## RuO2 (space group P42/mnm), (100) surface, 6.7 Å film
PBEsol results
density of electronic states g(E) within roughly 0.2 eV on either side of the Fermi level: 0.706 states/eV per atom

## Al3NiPt(11-20) slab (space group #156), 4.1 Å slab
r2SCAN+rVV10 results
remark: doubtful
density of electronic states g(E) within roughly 0.2 eV on either side of the Fermi level: 0.483 states/eV per atom

## Ge2SbAuTe5 (space group P3m1)
PBE results
density of electronic states g(E) within roughly 0.2 eV on either side of the Fermi level: 0.643 states/eV per atom

## NiPdCoMn (space group #25)
revPBE results
density of electronic states g(E) within roughly 0.2 eV on either side of the Fermi level: 0.700 states/eV per atom
mean Fermi speed: 3.132 10⁵ m/s
spin polarisation of the electronic states near the Fermi level: -51.76 %
largest single-site spin moment (m_max): 3.504 μB

## B20 GaPt(001) slab, 7.5 Å slab
PBE results
density of electronic states g(E) within roughly 0.2 eV on either side of the Fermi level: 0.359 states/eV per atom

## TiHfSi2(100) slab (space group #31), 7.4 Å slab
r2SCAN results
density of electronic states g(E) within roughly 0.2 eV on either side of the Fermi level: 0.522 states/eV per atom

## VTaC2(110) slab (space group #123), 4.3 Å slab
PBEsol results
density of electronic states g(E) within roughly 0.2 eV on either side of the Fermi level: 0.478 states/eV per atom

## Al3Cu4(11-20) slab (space group #166), 5.4 Å slab
PBEsol results
density of electronic states g(E) within roughly 0.2 eV on either side of the Fermi level: 0.431 states/eV per atom

## α-Ti (space group P63/mmc), (11-20) surface, 8.8 Å film
LDA results
remark: doubtful
density of electronic states g(E) within roughly 0.2 eV on either side of the Fermi level: 1.162 states/eV per atom

## AlCuCo2 (space group #15)
optB86b-vdW results
density of electronic states g(E) within roughly 0.2 eV on either side of the Fermi level: 1.091 states/eV per atom
spin polarisation of the electronic states near the Fermi level: -44.14 %
largest single-site spin moment (m_max): 1.006 μB

## IrTiSi2 (space group #26)
LDA+SOC results
density of electronic states g(E) within roughly 0.2 eV on either side of the Fermi level: 0.619 states/eV per atom

## CGeSi6 (space group P3m1), (11-20) surface, 5.5 Å film
PBEsol results
density of electronic states g(E) within roughly 0.2 eV on either side of the Fermi level: 0.279 states/eV per atom

## cobalt ditelluride(010) slab (space group #58), 12.4 Å slab
r2SCAN results
density of electronic states g(E) within roughly 0.2 eV on either side of the Fermi level: 0.378 states/eV per atom

## tantalum nitride, (11-20) film, roughly 10 Å in thickness, outermost Ta sites occupied by V
PBEsol results
density of electronic states g(E) within roughly 0.2 eV on either side of the Fermi level: 0.292 states/eV per atom
spin polarisation of the electronic states near the Fermi level: -1.77 %
largest single-site spin moment (m_max): 1.162 μB

## TaBaS3, (10-10) film, ~12 Å thick
PBE results
remark: doubtful
density of electronic states g(E) within roughly 0.2 eV on either side of the Fermi level: 0.273 states/eV per atom

## Ru2ThB2(001) slab (space group #70), 10.0 Å slab
r2SCAN results
density of electronic states g(E) within roughly 0.2 eV on either side of the Fermi level: 0.337 states/eV per atom

## La2C2IBr (space group #8)
PBE+D3(BJ) results
density of electronic states g(E) within roughly 0.2 eV on either side of the Fermi level: 0.330 states/eV per atom

## Mo2W3Nb2(100) slab (space group #12), 4.9 Å slab
r2SCAN results
density of electronic states g(E) within roughly 0.2 eV on either side of the Fermi level: 1.230 states/eV per atom

## B1 zirconium nitride(110) slab, 6.4 Å slab
PBE results
density of electronic states g(E) within roughly 0.2 eV on either side of the Fermi level: 0.459 states/eV per atom

## WZrC2(11-20) slab (space group #187), 7.7 Å slab
LDA results
density of electronic states g(E) within roughly 0.2 eV on either side of the Fermi level: 0.667 states/eV per atom

## WMo (space group C2/m), (100) surface, 8.9 Å film
vdW-DF-cx results
density of electronic states g(E) within roughly 0.2 eV on either side of the Fermi level: 0.824 states/eV per atom

## Al3Cu(111) slab (space group #221), 9.1 Å slab
PBEsol results
remark: doubtful
density of electronic states g(E) within roughly 0.2 eV on either side of the Fermi level: 0.391 states/eV per atom

## Li2F(11-20) slab (space group #164), 7.2 Å slab
LDA results
density of electronic states g(E) within roughly 0.2 eV on either side of the Fermi level: 0.197 states/eV per atom

## GaAgSeTe(010) slab (space group #8), 5.9 Å slab
PBEsol results
remark: doubtful: the cells may differ in a second way, such as a distortion that only some of them made, so their differences needn't come from the stated change
density of electronic states g(E) within roughly 0.2 eV on either side of the Fermi level: 0.589 states/eV per atom

## PtSrGe3(100) slab (space group #107), 9.0 Å slab
PBEsol results
density of electronic states g(E) within roughly 0.2 eV on either side of the Fermi level: 0.366 states/eV per atom

## zirconium ditelluride (space group #164), sheet, 3-layer
r2SCAN+D3(BJ)+SOC results
density of electronic states g(E) within roughly 0.2 eV on either side of the Fermi level: 0.282 states/eV per atom

## MoZrN2(11-20) slab (space group #187), 4.4 Å slab
PBEsol results
density of electronic states g(E) within roughly 0.2 eV on either side of the Fermi level: 0.764 states/eV per atom

## bcc molybdenum(001) slab, 7.9 Å slab
LDA results
density of electronic states g(E) within roughly 0.2 eV on either side of the Fermi level: 1.408 states/eV per atom

## RhCo (space group R-3m), (11-20) surface, 7.8 Å film
PBE results
density of electronic states g(E) within roughly 0.2 eV on either side of the Fermi level: 1.435 states/eV per atom
spin polarisation of the electronic states near the Fermi level: -26.92 %
largest single-site spin moment (m_max): 2.003 μB

## body-centered cubic niobium(001) slab, 9.8 Å slab
LDA results
density of electronic states g(E) within roughly 0.2 eV on either side of the Fermi level: 1.019 states/eV per atom

## zinc-blende niobium nitride(110) slab, 10.1 Å slab
r2SCAN results
density of electronic states g(E) within roughly 0.2 eV on either side of the Fermi level: 0.532 states/eV per atom

## YCBr (space group #12), sheet, 2-layer
r2SCAN+rVV10 results
density of electronic states g(E) within roughly 0.2 eV on either side of the Fermi level: 0.252 states/eV per atom